Calculated properties

| crystal | system | theory | remark | lower limit of log10(uptake rate on TiN(100) / uptake rate on SiO2) at 150 °C | lower limit of log10(uptake rate on TiN(100) / uptake rate on SiO2) at 250 °C | upper limit of the base-10 logarithm of the uptake rate on TiN(100) relative to SiO2 at 150 °C | upper limit of the base-10 logarithm of the uptake rate on TiN(100) relative to SiO2 at 250 °C |
|---|---|---|---|---|---|---|---|
| bare TiN(100) versus amorphous SiO2 with 4.1 OH per nm² | initial uptake of (benzene)(1,3-cyclohexadiene)ruthenium after the inhibitor (dimethylamino)trimethylsilane (100 Pa; a full layer wherever it stays), precursor at 10 Pa | transition-state theory on r2SCAN+rVV10 (no better than guessing on published processes) | this method missed its lab check on sticking probabilities; first steps on ideal surfaces, not a film's selectivity; one patch of a glass that a learned potential made; the limits are for a further step that takes 1 s or no time; the slab has a lower form; this approach missed its lab check on selectivity; uptake on SiO2 is rough; uptake on TiN(100) may be too high | 39.9 | 33.4 | 48.5 | 42.9 |